| formula | space group | system | functional | calculated band-gap energy [eV] |
|---|---|---|---|---|
| IrNaRbKBr6 | Cm, No. 8 | - | HSE06 | 3.19 |
| (1 0 0)-oriented AgKF5 surface | C2/m, No. 12 | film 12.7 angstroms in thickness | r²SCAN | 0.00 |